{"formula": "cubic In2O3", "case": "substitutional Ir on the In site (Ir_In), charge +1, spin 1/2, on the In site with 6 O at a mean 2.18 Å, about Ci symmetry, nucleus: In with 6 O at 2.11 to 2.22 Å, 3.83 Å from the atom with the most spin, mean of 4 alike", "xc": "HSE06", "remark": "the isotropic part lacks core polarization", "smallest-magnitude principal value of the ¹¹⁵In hyperfine tensor [MHz]": 7.67, "principal ¹¹⁵In hyperfine coupling constant of intermediate magnitude [MHz]": 7.85, "¹¹⁵In hyperfine A-tensor eigenvalue with the largest absolute value [MHz]": 11.1}
{"formula": "InP (indium phosphide)", "case": "substitutional Au on the In site (Au_In), charge +1, spin 3/2, about Td symmetry, nucleus: In with 4 P at 2.56 Å, 7.24 Å from the atom with the most spin, mean of 12 alike", "xc": "HSE06", "remark": "the ground state is unsure; the isotropic part lacks core polarization", "smallest-magnitude principal value of the ¹¹⁵In hyperfine tensor [MHz]": -0.82, "principal ¹¹⁵In hyperfine coupling constant of intermediate magnitude [MHz]": -2.32, "¹¹⁵In hyperfine A-tensor eigenvalue with the largest absolute value [MHz]": -2.32}